PbWO4 (space group I41/a) (on the lattice of CaWO4) was studied in HSE06, where its theoretical E_g equals 3.58 eV. In the lab, unstrained PbWO4 (scheelite, I41/a) shows a band gap of 3.9 eV.
Within PBEsol+DMFT, CrSn3 (space group I4/mmm) is found to have a theoretical E_g of 0.00 eV.
Within sX-LDA, tetragonal Zr3Se2 (space group I4/mmm, #139) (external pressure of 4.5 GPa) is found to have a theoretical E_g of 0.00 eV.
Within LDA+U, trigonal PtNiF6 (space group P312, #149) is found to have a theoretical E_g of 1.98 eV.